Calculated properties

r2SCAN+rVV10 run on a free-standing (100) film of 6 cation layers cut from antipolar orthorhombic (Pbca) Hf0.5Zr0.5O2, indexed on a 10.0 × 5.2 × 5.1 Å cell, Hf and Zr in alternate planes, at -3% biaxial strain, bare (remark: not checked against measurements; it may have no barrier to the lower form; only metastable) finished: cation interlayer distance d_1,2, counted from the surface and averaged over the two sides of the slab = 2.657 Å, cation interlayer distance d_2,3, counted from the surface and averaged over the two sides of the slab = 2.749 Å, cation interlayer distance d_3,4, counted from the surface and averaged over the two sides of the slab = 2.397 Å